Computed values

Compound; Space group; System; Method; Remark; Result
cubic InP; F4̄3m; N incorporated on the P sublattice neighboring the In vacancy, charge -2, spin 1/2, about Cs symmetry, nucleus: N with 3 In at 2.11 to 2.12 Å, part of the defect, 4.65 Å from the atom with the most spin; HSE06; -; "principal component of A(¹⁴N) with the smallest absolute value -0.01 MHz; intermediate-magnitude principal value of the ¹⁴N hyperfine tensor -0.03 MHz; A(¹⁴N) principal value (largest in magnitude) 0.74 MHz; core-polarization contribution to the ¹⁴N isotropic hyperfine coupling constant -0.23 MHz"
Rh(111) + 12.1 Cl/nm² (adsorbed on the bare surface); -; removal of one surface atom as RhCl2(g), cell area 0.75 nm²; RPBE//r²SCAN+rVV10; "not checked against measurements; a rebuilt layer, which a real surface needn't reach; an upper bound; r2SCAN+rVV10's magnetism here may be an artefact"; removal energy at the easiest site found, with any ligands taken from the surface 1.67 eV
2H-AlN; -; W incorporated on the Al sublattice, μ_tot(q = -1) = 4 μB, μ_tot(q = -2) = 5 μB; r²SCAN; such energies were too low in their lab check; "E_opt (vertical), electron photoionization to the conduction band from charge -2 1.31 eV; vertical luminescence energy for valence-band hole capture, initial defect charge -2 3.60 eV"
Ru₆₅Nb₃₅ as a non-crystalline solid; -; rapidly cooled from the liquid state; PBEsol; a learned potential made the glass; "shortest Nb–Nb distance 2.68 Å; minimum Nb–Ru pair distance r_min 2.40 Å; shortest Ru–Ru distance 2.38 Å"
Mo3Si; Pm-3n; interstitial Al; optB86b-vdW on r²SCAN geometries; "not checked against measurements; it pushes an atom of Si off its site"; solution energy of Al relative to bulk Al 5.72 eV
Mg/Sn co-doped zinc-blende AlN (8.33% Mg and 8.33% Sn, as fractions of cation sites); -; stress-free, Al₄₀Mg₄Sn₄N₄₈ SQS supercell, one configuration; LDA; not checked against measurements; energy referenced to the wurtzite polymorph 28.2 meV per formula unit
bare MgO(100); -; ordered monolayer of the thiol C18H38S (R-SH → RS* + H*, R = octadecyl, H* on a surface anion), 3.79 molecules per nm², 1 per cell; rev-vdW-DF2; protons moved, so the layer isn't quite the equation's product; "count of tail torsion angles in the gauche state 0 per cell; average number of bonds anchoring the adsorbate to the surface 1 per molecule; bond distance between the adsorbate S and the surface Mg 2.82 Å"
interstitial H in the near-interface region of the Al₂O₃/Al₀.₂₅Ga₀.₇₅N(0001) system; -; 5.1 Å from interface 1 into the amorphous Al₂O₃ layer, Ga-polar Al₀.₂₅Ga₀.₇₅N(0001) in contact with a-Al₂O₃, +1 charge state bonded to 1 O, -1 charge state bonded to 2 Al; TASK; "one site in one model; the H stays a proton, with its electrons on the stack's own atoms; its depth differs with its charge; the same calculation in HSE06 missed its lab check"; effective correlation energy U_eff at charge state 0 -3.92 eV
parallel bilayer of CdI₂-type ZnBr₂ on SnS₂, strained to a common lattice, AbC BcA stacked; -; sites labeled bottom to top, uppercase for anions and lowercase for cations, strained to the same lattice parameter; optB86b-vdW; not checked against measurements; "ΔV (top vacuum − bottom vacuum) 99.7 mV; rigid-layer shear mode frequency 14.7 1/cm; ω_LBM (rigid layers) 30.6 1/cm"
Mg-doped GaAlAs₂ (P-4m2, 3.12% of Ga sites substituted, 3.4×10²⁰ cm⁻³); -; non-SOC calculation, ordered alloy host at its undoped r2SCAN lattice constants, periodic neutral impurity array; LAK on r²SCAN geometries; not checked against measurements; "E_VBM − EF 0.112 eV; depth of EF below the CB edge 1.926 eV"
P at the coincidence boundary between Cu (111) and hexagonal wurtzite AlN (0001̄) terminated by N; -; 1 solute per 0.72 nm², 13:9 surface unit cell match, twist angle 13.9°, AlN strain -2.2% and -2.2%; PBEsol; "the same calculation in r2SCAN missed its lab check; an idealized interface, with no sites tried inside the AlN; the cell's two interfaces act on each other across the thin layer; the fracture surfaces are metastable; the conductor would break within itself first; includes a transfer of charge that parted faces wouldn't have"; Rice-Wang ΔW_sep per solute, solute retained on the cleaved AlN surface (< 0 embrittling) -3.93 eV
interstitial H near the Si₂N₂O/Si(001) interface; -; 4.5 Å into the amorphous Si2N2O from interface 2, bonded to 1 N at charge +1, bonded to 1 N at charge -1, Fermi level at the VBM of Si, against H2 molecules; r²SCAN; "one site in one model; its rebonding leaves an atom further out short of a bond; the H stays a proton, with its electrons on the stack's own atoms; its depth differs with its charge; not checked against measurements"; ΔHf (q = -1) 1.68 eV